monoclinic Ag3 Ga1 In2 O6 (C2/m) / r2SCAN (remark: doubtful) / hole effective mass (harmonic mean over directions) 0.920 m0